First-principles data

bare Mo(110) versus β-Si3N4(0001) with 6.0 OH and 6.0 NH per nm², initial uptake of MoCl5 after the inhibitor butanal (100 Pa; a layer with a one-molecule gap in each cell wherever it stays), precursor at 10 Pa by transition-state theory on rev-vdW-DF2//r²SCAN+rVV10 (no better than guessing on published processes) (remark: this method missed its lab check on sticking probabilities; first steps on ideal surfaces, not a film's selectivity; the limits are for a further step that takes 1 s or no time; the slab has a lower form; this approach missed its lab check on selectivity; uptake on Mo(110) is rough; uptake on hydroxylated Si3N4 may be too high) → lower limit of log10(uptake rate on Mo(110) / uptake rate on hydroxylated Si3N4) at 250 °C 0.8, lower limit of log10(uptake rate on Mo(110) / uptake rate on hydroxylated Si3N4) at 400 °C 0.6, lower limit of log10(uptake rate on Mo(110) / uptake rate on hydroxylated Si3N4) at 550 °C -0.7, upper bound on log₁₀(r_Mo(110)/r_Si3N4) for hydroxylated Si3N4 at 250 °C 6.5, upper bound on log₁₀(r_Mo(110)/r_Si3N4) for hydroxylated Si3N4 at 400 °C 6.0, upper bound on log₁₀(r_Mo(110)/r_Si3N4) for hydroxylated Si3N4 at 550 °C 5.5
InAs in F-43m, coherent twin boundary on (111), a rotation twin, under 3% tensile strain along the plane's normal, counting the work against that constant stress by HSE06 on r²SCAN geometries → potential energy offset for electrons across the fault, cation-face side minus anion-face side 0.010 eV
amorphous InGaZnO4, O atom (bonded to 1 In and 3 Ga; 2.63 Å from the defect) at an O vacancy holding two H (charge +2; as one H on metal and a hydroxyl; the missing O was bonded to 2 In, 1 Ga and 1 Zn; nearest metals In at 2.0 Å, Zn at 2.1 Å, Ga at 2.3 Å, In at 2.8 Å and Zn at 3.2 Å) by r2SCAN meta-GGA (remark: such values missed their lab check; a learned potential made the glass) → ¹⁷O quadrupole coupling C_Q (eQV_zz/h) -2.86 MHz, quadrupolar asymmetry parameter ηQ 0.82
aqueous Ge-Si scission with F⁻ as the etching species (GeH(GeH3)2-SiH3 cluster for SiGe), 3 additional explicit water molecules, 1 M etchant, direct pathway without adduct formation by ωB97M-V/C-PCM//B3LYP-D4 (remark: this method missed its lab check; the change with temperature is unreliable; ωB97M-V's barriers for Ge and SiGe are far above those from measured etch rates) → log₁₀(k_TST/s⁻¹) per bond (80 °C, [etchant] = 1 M) -15.2
gaseous RuMeF3, name: trifluoro(methyl)ruthenium by ωB97M-V without VV10//ωB97X-D3(BJ) (remark: not checked against measurements; a ground state's spin is unsure) → static electronic polarizability (αxx + αyy + αzz)/3 7.79 Å^3
clean (110) surface of molybdenum, MoO2Cl2 adsorbed on a full inhibitor layer of trimethoxy(phenyl)silane (bound by SiPh(OMe)3 → SiC9H13O3* + ½ H2; 1.3 per nm²), 1.54 nm² of surface per supercell by transition-state theory on optB88-vdW//r²SCAN+rVV10 (remark: not checked against measurements; with estimated vibrations) → Arrhenius desorption activation energy of the intact molecule at 400 °C 4.23 eV, log10 of the first-order rate constant for molecular desorption in s⁻¹ at 250 °C -22.6, log10 of the first-order rate constant for molecular desorption in s⁻¹ at 400 °C -13.5, log10 of the first-order rate constant for molecular desorption in s⁻¹ at 550 °C -7.7
CHCH(O)CHC adsorbed on Ru(0001) by RPBE//rev-vdW-DF2 (remark: the same calculation in rev-vdW-DF2 missed its lab check) → formation energy relative to CH4(g), H2O(g) and H2(g) 6.09 eV
antiferrodistortive strontium titanate, V_O–V_Sr pair, charge +1, spin 1/2, on the O site with 4 Sr and 2 Ti at a mean 2.49 Å, about C1 symmetry, nucleus: Sr with 12 O at 2.64 to 2.96 Å, 2.94 Å from the atom with the most spin by DD-PBE0 on HSE06 geometries (remark: this charge is never the stable one; some of the distortion may be the host's own; the isotropic part lacks core polarization) → strontium-87 Fermi-contact hyperfine coupling 2.00 MHz, axial hyperfine constant b(⁸⁷Sr) (with A∥ = a + 2b) 0.13 MHz